Task: estimate the HSE06 result for In<sub>2</sub>AlPSb<sub>2</sub> (#22) (remark: doubtful: it includes the strain energy of another functional's geometry).
Answer: energy of formation 0.07 eV per atom

Q: What does HSE06 give for PtMo<sub>2</sub>Se<sub>2</sub>Te<sub>4</sub> (#187) (ε<sub>biax</sub> = +1% in the (0001) plane)?
A: The calculated band gap is 0.00 eV.

Q: What does r²SCAN give for Be<sub>2</sub>Hg<sub>3</sub>S<sub>4</sub>Se (#44)?
A: The hole mass (harmonic mean over directions) is 0.257 m_e.

Task: estimate the AM05 result for Na<sub>2</sub>AlH<sub>5</sub> (#123) (ε<sub>biax</sub> = +1.2% in the (110) plane).
Answer: volume 12.6 Å³ per atom

Q: What does HSE06 give for Ti<sub>4</sub>Mn (#87)?
A: The calculated band gap is 0.00 eV.

Q: What does PBEsol give for Ag<sub>3</sub>RhCo<sub>6</sub> (#156) (in the Ir<sub>3</sub>RhCo<sub>6</sub> lattice)?
A: The calculated band gap is 0.00 eV.

Task: estimate the PBEsol result for NbRh<sub>2</sub>Co (#123).
Answer: energy of formation -0.42 eV per atom

Task: estimate the r²SCAN result for IrSiP (#31).
Answer: volume 15.2 Å³ per atom

Q: What does PBEsol give for Cd<sub>7</sub>HgSeTe<sub>7</sub> (#25) (remark: doubtful: the gap is so narrow that the bands may be inverted)?
A: The hole mass (harmonic mean over directions) is 0.078 m_e.

Task: estimate the PBEsol+DMFT result for Ba<sub>2</sub>FePbC<sub>6</sub> (#123).
Answer: largest lasting moment of a d shell in the paramagnet 0.468 μB, largest instantaneous moment of a d shell 1.754 μB and mass enhancement of the quasiparticles 1.117

Task: estimate the EAM (force field) result for Fe<sub>4</sub>Ni<sub>3</sub>Pt<sub>2</sub> (#44) (remark: without LO-TO splitting).
Answer: top optical phonon 278 cm⁻¹

Q: What does HSE06 give for TlAlF<sub>6</sub> (#148)?
A: The mean electron mass is 0.68 electron masses.

Q: What does rev-vdW-DF2 give for In<sub>3</sub>GaS<sub>4</sub> (#8) (ε<sub>biax</sub> = -1% in the (100) plane)?
A: The volume is 25.1 Å³ per atom.

Q: What does r²SCAN+rVV10 give for Fe<sub>2</sub>Ga<sub>2</sub>O<sub>5</sub> (#164) (ISPIN = 1)?
A: The lattice constant a is 3.036 Å, the lattice constant c is 11.49 Å, the density is 5.995 g/cm³ and the mean distance to the nearest neighbour is 1.900 Å.

Q: What does PBEsol give for PbAuF<sub>5</sub> (#2)?
A: The calculated smallest direct gap is 0.780 eV.

Q: What does r²SCAN give for Sr<sub>2</sub>CaRuO<sub>6</sub> (#87) (ε<sub>biax</sub> = -2.4% in the (001) plane)?
A: The net moment is 0.20 μB per atom.

Q: What does PBEsol give for Pt<sub>7</sub>Ni<sub>2</sub> (#162) (in the ferromagnetic phase)?
A: The energy of formation is -0.03 eV per atom.

Task: estimate the SCAN+rVV10 result for Ca6In2O (Fm-3m).
Answer: density of states within about 0.2 eV of the Fermi level 1.012 states/eV per atom

Task: estimate the HSE06 result for TiNiPt<sub>2</sub>AlGa (#25) (Pmm2-ordered, unlike-pair fraction 50%) (remark: doubtful: it includes the strain energy of another functional's geometry).
Answer: energy of formation -0.77 eV per atom

Task: estimate the LAK result for CsYS<sub>2</sub> (#166).
Answer: energy of formation -2.19 eV per atom

Q: What does SCAN give for Cs<sub>2</sub>TaBr<sub>6</sub> (#225) (remark: doubtful: it includes the strain energy of another functional's geometry)?
A: The energy of formation is -1.63 eV per atom.

Q: What does WC give for PdCu<sub>2</sub>Si (#123) (remark: doubtful)?
A: The mean Fermi velocity is 7.575 10⁵ m/s.

Q: What does MACE-MPA-0 (machine-learned potential) give for CdMg4Se3Te2 (Cm)?
A: The lowest optical phonon at the zone centre (negative if imaginary) is 37.05 cm⁻¹.

Task: estimate the r²SCAN result for Hg<sub>3</sub>S<sub>2</sub>Se (#160).
Answer: shear modulus (Hill average) 14.01 GPa, Young's modulus (Hill average) 38.73 GPa, elastic constant C11 75.03 GPa, elastic constant C12 48.47 GPa, elastic constant C13 40.40 GPa and elastic constant C33 86.45 GPa

Task: estimate the r²SCAN result for YSc<sub>4</sub>N<sub>5</sub> (#166) (+1% [1-100] uniaxial strain).
Answer: calculated smallest direct gap 1.172 eV

Q: What does SevenNet-l3i5 (machine-learned potential) give for BaAg2Ga3 (P6/mmm) (remark: without LO-TO splitting)?
A: The top optical phonon is 137 cm⁻¹.

Task: estimate the r²SCAN result for PtRhNiAl<sub>3</sub> (#99) (+2.4% [110] uniaxial strain).
Answer: density of states within about 0.2 eV of the Fermi level 0.427 states/eV per atom, energy relative to the unstrained cell 3.664 meV/atom and uniaxial stress, positive in tension 3.478 GPa

Q: What does r²SCAN give for IrRh6In (P4/mmm)?
A: The density is 13.28 g/cm³, the mean distance to the nearest neighbour is 2.682 Å, the lattice constant a is 3.850 Å, the lattice constant c is 7.799 Å and the mean distance from the In site to its 12 nearest neighbours is 2.783 Å.

Task: estimate the PBEsol result for Ba2CaMgCd2P2As2 (Cm).
Answer: energy of formation -0.86 eV per atom

Q: What does PBEsol give for Ca<sub>2</sub>NiPdO<sub>6</sub> (#146) (remark: doubtful)?
A: The mean electron mass is 3.87 electron masses.

Task: estimate the r²SCAN+D3(BJ) result for HfTiS<sub>4</sub> (#12).
Answer: calculated band gap 0.57 eV

Task: estimate the SevenNet-0 (machine-learned potential) result for V2TaIr9 (P4/mmm).
Answer: energy of formation -0.52 eV per atom